Computed values

MoRuV₂(221) surface (Fm3̄m); r2SCAN+rVV10; surface energy per unit area 3.63 J/m^2
InAl3Sb4 (Pmn21), (210) surface; r2SCAN+rVV10; surface energy per unit area 0.62 J/m^2